First-principles data

Task: estimate the strained cells' stresses (r²SCAN+rVV10) result for Au3AsS3 (space group R3c) (temperature: 600, bands: hse06, carriers: electrons, doping: 19).
Answer: longitudinal elastic constant supplied to AMSET 58 GPa

Q: What does strained cells' stresses (r²SCAN+rVV10) give for Al$_2$Ag$_2$Te$_3$S (space group C2)?
A: The longitudinal elastic constant supplied to AMSET is 75 GPa.

Task: estimate the strained cells' stresses (r²SCAN) result for Ga$_2$MgSiAs$_4$ (space group I$\bar{4}$2m).
Answer: longitudinal elastic constant supplied to AMSET 121 GPa

Q: What does strained cells' stresses (r²SCAN+rVV10) give for IrBiSe$_3$ (space group Pnma) (temperature: 600, bands: hse06, carriers: electrons, doping: 19)?
A: The longitudinal elastic constant supplied to AMSET is 102 GPa.

Q: What does strained cells' stresses (r²SCAN+rVV10) give for NaAgIn2Se4 (space group P2/c)?
A: The longitudinal elastic constant supplied to AMSET is 95 GPa.

Task: estimate the strained cells' stresses (r²SCAN+rVV10) result for SnGeTe2 (space group R3m) (temperature: 300, bands: hse06, carriers: holes, doping: 19).
Answer: longitudinal elastic constant supplied to AMSET 68 GPa

Q: What does DFT-r2SCAN give for Cu$_3$TaPo$_4$ (space group P$\bar{4}$3m) (temperature: 900, carriers: electrons, doping: 19)?
A: The longitudinal elastic constant supplied to AMSET is 58 GPa.

Q: What does strained cells' stresses (r²SCAN+rVV10) give for LaCo4Sn3Sb9 (space group R3) (temperature: 600, bands: hse06, carriers: electrons, doping: 19)?
A: The longitudinal elastic constant supplied to AMSET is 186 GPa.

Q: What does strained cells' stresses (r²SCAN) give for LaAsS (space group Pnma) (temperature: 900, bands: hse06, carriers: electrons, doping: 19)?
A: The longitudinal elastic constant supplied to AMSET is 130 GPa.

Q: What does strained cells' stresses (r²SCAN+rVV10) give for Ce$_2$BaRaAs$_4$ (space group Imma) (temperature: 600, bands: hse06, carriers: holes, doping: 19)?
A: The longitudinal elastic constant supplied to AMSET is 99 GPa.

Q: What does strained cells' stresses (r²SCAN+rVV10) give for As2Te2Se (space group R-3m) (temperature: 600, bands: hse06, carriers: electrons, doping: 19)?
A: The longitudinal elastic constant supplied to AMSET is 67 GPa.

Task: estimate the strained cells' stresses (r²SCAN+rVV10) result for GeSi$_2$ (space group R$\bar{3}$) (temperature: 600, bands: hse06, carriers: electrons, doping: 21).
Answer: longitudinal elastic constant supplied to AMSET 150 GPa

Task: estimate the strained cells' stresses (r²SCAN+rVV10) result for Zn$_3$TeSe$_2$ (space group Cc).
Answer: longitudinal elastic constant supplied to AMSET 99 GPa

Task: estimate the strained cells' stresses (r²SCAN+rVV10) result for KTlIn2TeSe3 (space group C2) (temperature: 600, bands: hse06, carriers: electrons, doping: 19).
Answer: longitudinal elastic constant supplied to AMSET 49 GPa

Q: What does strained cells' stresses (r²SCAN+rVV10) give for InCdAgS$_3$ (space group Cm)?
A: The longitudinal elastic constant supplied to AMSET is 80 GPa.

Q: What does strained cells' stresses (r²SCAN+rVV10) give for InSbSi$_2$Te$_6$ (space group R3) (temperature: 600, bands: hse06, carriers: holes, doping: 19)?
A: The longitudinal elastic constant supplied to AMSET is 45 GPa.

Q: What does strained cells' stresses (r²SCAN) give for Zn3Sb2Se6 (space group I-43m) (temperature: 900, bands: hse06, carriers: electrons, doping: 19)?
A: The longitudinal elastic constant supplied to AMSET is 44 GPa.

Q: What does strained cells' stresses (r²SCAN+rVV10) give for CaPb4Se5 (space group P4/nmm)?
A: The longitudinal elastic constant supplied to AMSET is 95 GPa.

Q: What does strained cells' stresses (r²SCAN) give for NaLaZr2N4 (space group R-3m) (temperature: 300, bands: hse06, carriers: electrons, doping: 19)?
A: The longitudinal elastic constant supplied to AMSET is 223 GPa.

Q: What does strained cells' stresses (r²SCAN+rVV10) give for ScGe$_2$SbTe$_6$ (space group R3) (temperature: 600, bands: hse06, carriers: electrons, doping: 19)?
A: The longitudinal elastic constant supplied to AMSET is 47 GPa.

Q: What does strained cells' stresses (r²SCAN) give for In$_{18}$O$_{19}$ (space group Imm2) (temperature: 900, bands: hse06, carriers: electrons, doping: 19)?
A: The longitudinal elastic constant supplied to AMSET is 124 GPa.

Task: estimate the strained cells' stresses (r²SCAN+U) result for CuTlO (space group P2$_1$/m).
Answer: longitudinal elastic constant supplied to AMSET 33 GPa

Task: estimate the strained cells' stresses (r²SCAN+rVV10) result for GeSiSe$_3$ (space group C2/m).
Answer: longitudinal elastic constant supplied to AMSET 47 GPa

Task: estimate the strained cells' stresses (r²SCAN) result for ScYTe$_2$Se$_2$ (space group P$\bar{1}$) (temperature: 600, bands: hse06, carriers: electrons, doping: 19).
Answer: longitudinal elastic constant supplied to AMSET 74 GPa